rhombohedral C₂V₂Zr in R3̄m (at the lattice parameters of TaV₂C₂) was studied in r2SCAN, where its DOS near E_F (about ±0.2 eV) equals 0.387 states/eV per atom.
Within PBEsol, rhombohedral B₂O₆SnTi in R3̄ (+1.6% (112̄0) biaxial strain) (remark: without LO-TO splitting) is found to have a highest optical phonon frequency at Γ of 1200 cm^-1.
Within rVV10, trigonal SeTeV in P3m1 is found to have a magnetic moment of 0.37 μ_B/atom.
Li2BiAsO6 in C2 was studied in sX-LDA, where its electron effective mass equals 0.49 m_0.
KLaGe2O6 in Imm2 was studied in LDA (remark: doubtful), where its harmonic average of the effective mass of holes over crystal directions equals 1.168 m_0.
Within r²SCAN+D3(BJ), orthorhombic AsBInN in Amm2 is found to have an electron effective mass of 0.26 m_0.
Within GW (G₀W₀@r²SCAN), cubic BaPdTe in F4̄3m is found to have a theoretical band gap of 1.13 eV.
Within PBEsol, rhombohedral CNTaTi in R3̄m is found to have a c33 of 525.9 GPa, a c44 of 215.2 GPa, a polycrystalline Poisson's ratio ν (Hill average) of 0.230, a polycrystalline longitudinal elastic wave velocity v_l of 7.421 km s⁻¹, a polycrystalline transverse sound velocity of 4.394 km s⁻¹ and a θ_D^el of 667.7 K.
Within PBEsol, Ta2GaC MAX phase in P63/mmc (-2.4% biaxial strain in the (0001) plane) is found to have a theoretical band gap of 0.00 eV.
trigonal ordered Mg₀.₅Hg₀.₅Se₀.₇₅Te₀.₂₅ in P3m1 was studied in SevenNet-l3i5+D3(BJ) (machine-learned potential), where its cell volume per atom equals 29.4 A^3/atom.
In3Al2Sb5 in I-4m2 was studied in HSE06, where its theoretical minimum direct band gap equals 0.966 eV.
trigonal ordered Mg₀.₂₅Cd₀.₇₅S₀.₇₅Se₀.₂₅ in P3m1 was studied in HSE06, where its a-axis lattice constant equals 4.177 Å, its c-axis length equals 13.59 Å, its density ρ equals 4.342 g/cm^3, its mean NN distance equals 2.543 Å, its shortest center-to-vertex distance in the Mg coordination polyhedron equals 2.504 Å and its largest Mg–ligand distance in the first coordination shell equals 2.587 Å.